DFT results

Formula	Space group	System	experimental value	Functional	Remark	Result
Ta4Ru5Zn	P4/mmm	(110) surface, 6.7 Å film	-	DFT-LDA	-	calculated band gap 0.00 eV
Cd3HgSe2Te2	#8	sulfur dopant on a tellurium site (next to 2 Cd and 2 Hg), substituted fraction x = 1/8	-	HSE06 hybrid DFT	doubtful: it includes the strain energy of another functional's geometry	substitution energy -0.05 eV
Zr4NiSn	#124	antimony dopant on a tin site, substituted fraction x = 1/4	-	r2SCAN meta-GGA	-	unit cell dimension a 6.686 angstrom; c-axis length 5.598 angstrom; mean dopant-site bond length (CN = 10) 2.972 angstrom; relative change in volume per atom -0.083 %
Ba2SrNBi	P2/m	Sn substituting for Bi, 1 in 6	-	PET-OMat-S (machine-learned potential)	-	substitution energy 0.91 eV
RuWO5	#38	(100) biaxial strain ε_∥ = -0.75%, ordered-cell indexing	-	DFT (PBEsol)	-	density of states within about 0.4 eV of the Fermi energy 0.269 states/eV per atom
(0001) VSn2 surface	#181	thickness t = 7.3 Å	-	PBEsol+DMFT	-	calculated band gap 0.00 eV
RhNi3Al4	#123	-	-	N12	-	density of states within about 0.4 eV of the Fermi energy 0.452 states/eV per atom
YIrSi	#62	-	band gap 0 eV (a metal, no gap)	HSE06 hybrid DFT	-	calculated band gap 0.00 eV